First-principles data

[RPBE//rev-vdW-DF2] TaAl3 (No. 139), (103) slab, outer planes as cut: Al/Al/Ta/Al at depths of 0.0/0.6/1.1/1.7 Å, axes: 3.8 × 3.8 × 8.6 Å (remark: not checked against measurements): surface energy (at mid-range chemical potentials) = 1.8 J m⁻²
[rev-vdW-DF2] the reaction CH3NHCH2CH2* → CH3NHCH2CH* + H* on Ni/Si-terminated NiSi(111) (remark: this method missed its lab check): activation barrier relative to the adsorbed reactant = 1.58 eV
[r2SCAN] amorphous In-Ga-Zn oxide (In:Ga:Zn = 2:1:3), O atom (bonded to 1 In, 1 Ga and 2 Zn at 1.90 to 2.19 Å), defect-free, quenched sample 1 (remark: such values missed their lab check; a learned potential made the glass): ¹⁷O quadrupolar coupling constant C_Q = -1.37 MHz, quadrupole asymmetry parameter η = 0.20
[r2SCAN+rVV10//rev-vdW-DF2] the reaction H2O* + I* → HI* + OH* on Al/Sc-terminated Al3Sc(111) (remark: not checked against measurements): ΔrE for separately adsorbed species = 0.71 eV
[rev-vdW-DF2] CH3CNCH3 adsorbed on Ru/Si-terminated CsCl-type RuSi(110): shortest C-Ru distance (adsorbate C, surface Ru) = 2.08 Å, shortest N-Ru distance (adsorbate N, surface Ru) = 2.13 Å, d(C–C) in the adsorbate = 1.50 Å, longest C–N bond in the adsorbed species = 1.46 Å
[CCSD(T)//ωB97X-D3(BJ)] gas-phase negative ion formation via e⁻ + BOCl → BO⁻ + Cl (remark: not checked against measurements): 0 K thermochemical limit for the reaction = 2.54 eV
[optB88-vdW//r2SCAN+rVV10] non-crystalline SiO2 with 4.1 surface OH groups per square nanometer, reaction O-[C5H13O2Si]* + Hf(OtBu)4 → O-Hf(OtBu)3* + [C5H13O2Si]OtBu (Hf(OtBu)4 = tetrakis(tert-butoxo)hafnium) at a full inhibitor layer of trimethoxy(propyl)silane (bound by Si(nPr)(OMe)3 + H* → SiC5H13O2* + CH4O; 2.8 per nm²), less one molecule per cell,, 1.45 nm² cell (remark: not checked against measurements; one patch of a glass that a learned potential made; the slab has a lower form): reaction energy from the separated reactants to the adsorbed products = -0.01 eV
[ωB97M-V/SMD//B3LYP-D4] aqueous cleavage of the Sn-O bond of Sn(OH)3-OSi(OH)3 (a cluster model of a silicate of Sn) by water, 3 further explicit waters, in pure water, hydrolysis (remark: this method missed its lab check; the change with temperature is unreliable; rough, as its top isn't a saddle; the metal has fewer neighbors than in many solids, so may react far more easily than its film; the metal may hold too few waters; ωB97M-V's barriers on metals are below measured ones; forms with a further bridge, which can be much lower, were left out): effective activation Gibbs energy at 80 °C (maximum rise above the lowest preceding minimum, reactants included) = 47.3 kJ mol⁻¹, log10 k (Eyring, per bond, k in s⁻¹, 80 °C, pure water) = 5.9, effective activation Gibbs energy at 160 °C (maximum rise above the lowest preceding minimum, reactants included) = 49.7 kJ mol⁻¹, log10 k (Eyring, per bond, k in s⁻¹, 160 °C, pure water) = 7.0
[rev-vdW-DF2] dissociation of adsorbed CH3CHI into adsorbed CH2CHI and H on Ru(0001) (remark: this method missed its lab check; a reactant or product has no intact minimum; further bonds break past the saddle): activation barrier relative to the adsorbed reactant = 0.02 eV
[ωB97M-V//r2SCAN+rVV10] AlMe2(OiPr) adsorbed on hydroxylated monoclinic HfO2(-111), with 2.3 terminal OH and 2.3 bridging OH per nm², coverage 0.76 per nm², intact (remark: not checked against measurements; counts from the monomer, though the vapour can be largely dimers): ΔE_ads (negative means binding) = -3.30 eV
[r2SCAN] MgO, C replacing O (C_O), charge +4, atom: C with 3 O at 1.47 Å and 4 Mg at 2.14 to 2.24 Å, part of the defect: QTAIM atomic charge of C in the ground state = 0.64 e
[transition-state theory on r2SCAN+rVV10 (no better than guessing on published processes)] TiN(100) (bare) versus OH-terminated a-SiO2 at 4.1 per nm², initial uptake of WF6 after the inhibitor butanethiol (100 Pa; a full layer wherever it stays), precursor at 10 Pa (remark: this method missed its lab check on sticking probabilities; first steps on ideal surfaces, not a film's selectivity; one patch of a glass that a learned potential made; the slab has a lower form; this approach missed its lab check on selectivity; uptake on TiN(100) may be too high): log₁₀ of the uptake selectivity ratio, TiN(100) over SiO2, at 250 °C = -10.0
[r2SCAN] AlRu (No. 221), freestanding (100) thin film (t = 0.75 nm), 5 atomic layers, both faces Al-terminated, with 5.6 N atoms/nm² adsorbed in an ordered layer on the top face, 300 K, current along [010], by projection on atomic spheres (remark: the adsorbed layer is unstable against desorbing as molecules): relative contribution of adsorbed nitrogen to the ballistic conductance = 7.5 %, fraction of the ballistic conductance carried by layer 1 from the top (Al) = 2.6 %, fraction of the ballistic conductance carried by layer 2 from the top (Ru) = 56.6 %, fraction of the ballistic conductance carried by layer 3 from the top (Al) = 2.2 %, fraction of the ballistic conductance carried by layer 4 from the top (Ru) = 28.7 %, fraction of the ballistic conductance carried by layer 5 from the top (Al) = 2.4 %
[RPBE ΔSCF on r2SCAN+rVV10 geometries] gaseous 4-methylamino-3-penten-2-one (Hacnac), N atom (bonded to H and 2 C; donating an H bond to O), isolated molecule: N 1s BE (vs. E_vac, one-point calibration to experiment) = 404.94 eV, N 1s binding energy shift relative to N bonded to 3 H in gas-phase NH3 = -0.58 eV
[r2SCAN+rVV10] hydroxylated α-Al2O3(0001) slab carrying 15.3 bridging OH groups per square nanometer of surface, C atom (in C9H24HfN3; bonded to 2 H, N and C; one of 3 alike) of the adsorbed product of the step O-H* + Hf(NEtMe)4 → O-Hf(NEtMe)3* + HNEtMe, coverage 0.73 per nm² (remark: the product may have lower forms): shortest C–H bond length = 1.09 Å, max. C-H bond distance = 1.10 Å, d(C–N) = 1.46 Å, interatomic distance between bonded C atoms = 1.53 Å, perpendicular height above the outermost heavy atom of the adsorbate-free substrate = 3.7 Å
[r2SCAN+rVV10] O-covered Mo(110) (0.50 ML, threefold sites, 2×1), O atom (bonded to H and C, and to 2 Mo of the surface) of intact adsorbed MeOH, coverage 0.89 per nm²: d(O–H) = 0.97 Å, d(O–C) = 1.45 Å, d_min(O_ads–Mo_surf) = 2.40 Å, longest O–Mo(surf) bond length = 2.41 Å, perpendicular height above the outermost heavy atom of the adsorbate-free substrate = 0.9 Å
[RPBE on r2SCAN+rVV10 geometries] a shorted capacitor of wurtzite AlN (0001) between Mo(110) electrodes, 8 cation planes thick, bcc Mo strained to fit the film, abrupt single-domain model, polarized from bottom to top, with one N moved from the film's outermost layer into the electrode at the bottom interface, one per 42 Å², neutral cell (remark: not checked against measurements; includes the electrode's rearranging): energy to transfer that N atom into the electrode = 2.96 eV
[LDA] orthorhombic Pbca (antipolar) ZrO2 doped with Si at a 6.25% cation-site fraction and made O-deficient by uncompensated vacancies on 1.56% of O sites, stress-free, one quasi-random Zr30Si2O63 cell (remark: not checked against measurements): energy relative to the polar orthorhombic Pca2_1 phase = 11.2 meV per formula unit
[r2SCAN] Al2Ag3La (No. 191), r2SCAN structure: areal ballistic conductance for transport normal to the (0001) plane = 0.550 ×10¹⁵ S/m², areal ballistic conductance for transport normal to the (10-10) plane = 0.452 ×10¹⁵ S/m², areal ballistic conductance for transport normal to the (11-20) plane = 0.463 ×10¹⁵ S/m², areal ballistic conductance for transport normal to the (10-11) plane = 0.565 ×10¹⁵ S/m²
[DD-PBE0] an interstitial N2 molecule in amorphous In-Ga-Zn oxide (In:Ga:Zn = 1:1:4), at a site beside a void where it rests at charge 0 as an N2 molecule, with N bonded to Zn at 2.34 Å, and N bonded to no metal, Fermi level at the conduction band minimum, against N2 gas (remark: a learned potential made the glass; not checked against measurements; without dispersion; one site in one model): formation energy at charge 0 = 1.38 eV
[ωB97M-V//ωB97X-D3(BJ)] gas-phase dissociative ionization e⁻ + InMe(AsH3) → In(AsH3)⁺ + CH3 + 2 e⁻ (remark: not checked against measurements): 0 K thermochemical limit for the reaction = 7.56 eV
[r2SCAN] amorphous In-Zn-O with In:Zn = 5:1, H atom (neighbours Zn at 1.73 Å (which has 3 O), In at 1.95 Å (5 O); nearest O at 2.72 and 2.74 Å) at an O vacancy holding two H (charge +2; as one H on metal and a hydroxyl; the missing O was bonded to 4 In and 1 Zn; nearest metals Zn at 2.0 Å, In at 2.3 Å, In at 2.6 Å, In at 2.7 Å and In at 2.8 Å) (remark: such values missed their lab check, which had only other elements; a learned potential made the glass): ²H quadrupole coupling C_Q (eQV_zz/h) = 0.044 MHz, quadrupole asymmetry parameter η = 0.60
[r2SCAN+rVV10] clean GaAs(001)-c(4×4)β, reaction Al(CH3)3(g) → Al(CH3)2* + CH3* (dissociative adsorption) at the two atoms of one dimer (bare As and bare As), the dimer is the middle one of its block, 1.28 nm² cell (remark: this method missed its lab check on barriers): activation barrier relative to the adsorbed state = 1.40 eV, energy of the transition state above the separated reactants = 0.75 eV, activation energy of the reverse reaction = 1.88 eV, energetic span δE, max(Ej − Ei) with state j after state i = 1.40 eV
[r2SCAN ΔSCF] HfO2 (amorphous) contacted on both sides by Ti3AlC(001), mean line of the regular Al atoms inside the electrode in a stack (remark: one small model of the interface): Al 2p core-electron binding energy (CEBE) from the Fermi level, with one-line calibration to experiment = 72.15 eV
[scalar-relativistic r2SCAN] single gas-phase pair of neutral Sc and Xe atoms, lowest electronic state found, classical scattering by the repulsive part of the potential, Xe striking Sc at rest, by laboratory energy (remark: not checked against measurements): nuclear stopping cross section at 392 eV = 763 eV Å², nuclear stopping cross section at 1176 eV = 1340 eV Å², nuclear stopping cross section at 3920 eV = 2220 eV Å², nuclear stopping cross section at 11761 eV = 3350 eV Å²
[HSE06] baddeleyite (ZrO2), complex of N replacing O and H in an interstitial position (N_O–H_i), charge -1, spin 1/2, on the O site with 3 Zr at a mean 2.09 Å, about C1 symmetry, nucleus: Zr with 7 O at 2.03 to 2.30 Å, 3.97 Å from the atom with the most spin (remark: not checked against measurements; this charge is never the stable one): quadrupole interaction constant eQV_zz/h for zirconium-91 = -28.5 MHz, η = 0.56
[scalar-relativistic Hartree-Fock] an isolated pair of neutral Cr and Xe atoms, lowest electronic state found, relative to the separate atoms (remark: not checked against measurements): interaction energy ΔE_int at 2.2 Å = 2.883 eV, interaction energy ΔE_int at 2.4 Å = 1.594 eV, interaction energy ΔE_int at 2.6 Å = 0.943 eV, interaction energy ΔE_int at 2.8 Å = 0.597 eV, interaction energy ΔE_int at 3 Å = 0.399 eV, interaction energy ΔE_int at 3.25 Å = 0.252 eV
[LC-ωPBE-D3(BJ)/SMD//B3LYP-D4] attack by water, facilitated by aqueous H2PO4⁻, that cleaves the Si–N linkage of a Si(NH2)3-NH2 cluster representing silicon nitride, 3 further explicit waters, etchant at 1 mol/L, associative path (remark: this method missed its lab check): Gibbs energy change ΔG for forming the prereaction complex from the separated reactants at 25 °C = 4.4 kJ mol⁻¹, first transition-state free energy referenced to the reactants at infinite separation (silicon–oxygen bond formation, 25 °C) = 22.0 kJ mol⁻¹, Gibbs free energy of the first intermediate (adduct) relative to the separated reactants at 25 °C = -25.4 kJ mol⁻¹, Gibbs free energy of TS2 (2 H transfers) relative to the separated reactants at 25 °C = -12.1 kJ mol⁻¹, G_rel of intermediate 2 (adduct, 25 °C, reference: reactants at infinite separation) = -58.7 kJ mol⁻¹, Gibbs free energy of TS3 (Si-O bond formation) relative to the separated reactants at 25 °C = 16.6 kJ mol⁻¹
[r2SCAN+rVV10] single Rh atom on unsupported monolayer hexagonal BN with one B vacancy at 2% equibiaxial tensile strain, where it lands: Bader charge on the Rh atom = 0.89 e, Hirshfeld magnetic moment of Rh = 0.00 μ_B, total magnetisation = 0 μ_B, distance of closest approach between Rh and N atoms = 1.90 Å
[PBEsol] Ge(100)-(2×1), with one H on each dimer atom, band of the antisymmetric N-C stretch of CH3 bonded to N (mixed with the skeletal bend at Hf bonded to Ge and three N; rock of CH3 bonded to N; 3 modes per cell) at the reacting site after the step Ge-H* + Hf(NMe2)4 → Ge-Hf(NMe2)3* + HNMe2, 1.3 nm² cell (remark: not checked against measurements; the product may have lower forms): IR intensity per cell from the dynamic dipole normal to the surface = 11 km/mol
[ωB97M-V/SMD//B3LYP-D4] first transition state in the aqueous cleavage of the Si-O bond of Si(OH)F2-OH by acid hydrolysis with H3O⁺, 3 further explicit waters, etchant at 1 mol/L, associative path; at this point: Si-O forms: Si-O WBO (bond to leaving group) = 0.72, intrinsic atomic orbital partial charge on the central silicon atom = 2.04 e, intrinsic atomic orbital (IAO) charge of the departing oxygen = -0.87 e, Wiberg bond order (WBO) of the forming silicon–oxygen bond = 0.17
[RPBE//rev-vdW-DF2] reaction Rh(C2H4)2Cp(g) + 9 O2(g) → Rh(s) + 9 CO2(g) + 13/2 H2(g) (remark: this method missed its lab check, putting depositions too far uphill): reaction energy from total electronic energies = -35.68 eV, reaction free energy ΔG(T = 200 °C, pi = 1 bar for each gas) = -39.35 eV, reaction free energy ΔG(T = 300 °C, pi = 1 bar for each gas) = -39.93 eV, reaction free energy ΔG(T = 400 °C, pi = 1 bar for each gas) = -40.54 eV